Calculations on Mg substituting for In (3-fold site) in In3Se4 (space group R-3m) (1 in 12) with r²SCAN yield a D(E) averaged from about 0.4 eV below to about 0.4 eV above EF of 0.129 states/eV per atom.
With r²SCAN, we obtain for Cd4ZnSe3S2 (space group C2, No. 5) a cell volume per atom of 26.1 Å^3/atom.
With PBEsol, we obtain for Ca2PdIn (space group P4/mmm, No. 123) a D(E) averaged from about 0.4 eV below to about 0.4 eV above EF of 0.528 states/eV per atom.
Calculations on Au12Cu3Zn (space group P4/mmm, No. 123) with WC (remark: doubtful) yield a D(E) averaged from about 0.4 eV below to about 0.4 eV above EF of 0.325 states/eV per atom.
With r²SCAN, we obtain for the point defect As(Te) in CaGeTe2 (space group R-3m, No. 166) (1/14 substitution) a substitution energy E_sub of 1.29 eV.
Calculations on ScRu2As2 (space group Fmmm, No. 69) with r²SCAN yield a cell volume per atom of 16.7 Å^3/atom.
With HSE06, we obtain for a two-dimensional crystal of SiAsS an a-axis length of 4.417 Å, a lattice constant b of 5.855 Å and an out-of-plane distance between the outermost atoms of 2.779 Å.
With LDA, we obtain for the neutral point defect Ca(Mg) in CaMg2Zn9 (space group C2/m, No. 12) (36-atom host supercell, chemical potentials taken from the elemental phases) (remark: doubtful: it includes the strain energy of another functional's geometry) an energy of formation of -0.64 eV.